First-principles data

At the r2SCAN meta-GGA level, hexagonal Hf2N2S (space group No. 194) shows a hole effective mass mh* in the (001) plane of 0.59 m0 and a hole effective mass along the c axis of 0.35 m0.
At the r2SCAN meta-GGA level, trigonal BaPt(AsO4)2 (space group No. 147) shows a hole effective mass mh* in the (001) plane of 9.0 m0 and a hole effective mass along the c axis of 3.3 m0.
At the r2SCAN+rVV10 level, monoclinic K3CrPu2Se6 (space group No. 12) shows a m*h,b of 0.36 m0, a hole effective mass at 4° from the a axis of 0.76 m0 and a hole effective mass at 4° from the normal to the ab plane of 9.3 m0.
According to r2SCAN+rVV10, monoclinic K2Zr(C2O4)3·2H2O (space group No. 15) has a hole effective mass along the c axis of 16 m0.
At the r2SCAN meta-GGA level, monoclinic Cs2KFe(CN)6 (space group No. 14) shows a m*h,b of 40 m0 and a hole effective mass at 14° from the normal to the bc plane of 49 m0.
At the r2SCAN meta-GGA level, Y2HfO5 (space group P21/c) shows a m*h,b of 3.5 m0, a hole effective mass at 10° from the normal to the ab plane of 4.3 m0 and a hole effective mass at 10° from the a axis of 5.8 m0.
According to r2SCAN meta-GGA, triclinic K2BeSnF6 (space group No. 1) has a hole mass mh at 22 degrees from [11−1] of 2.2 m0, a hole mass mh at 19 degrees from [111] of 5.9 m0 and a hole effective mass mh* at 12° from [010] of 10 m0.
At the r2SCAN+U level, tetragonal InGeMoO6 (space group No. 102) shows a hole effective mass mh* in the (001) plane of 2.7 m0 and a hole effective mass along the c axis of 3.3 m0.
At the r2SCAN+rVV10 level, RbK2TlCl4 (space group P2/m) shows a hole effective mass at 10° from the normal to the ab plane of 2.2 m0, a hole effective mass at 10° from the a axis of 7.1 m0 and a m*h,b of 7.1 m0.
At the r2SCAN meta-GGA level, monoclinic Rb2Li2ThO4 (space group No. 12) shows a hole effective mass at 11° from the normal to the bc plane of 4.1 m0, a m*h,b of 5.2 m0 and a hole band mass in a direction inclined at 11° to [001] of 14 m0.
According to r2SCAN+rVV10, BiAlSeCl4 (space group I-4) has a hole effective mass mh* in the (001) plane of 19 m0 and a hole effective mass along the c axis of 14 m0.
According to r2SCAN meta-GGA, tetragonal Mg2ZnAsN (space group No. 123) has a hole effective mass mh* in the (001) plane of 0.30 m0 and a hole effective mass along the c axis of 0.45 m0.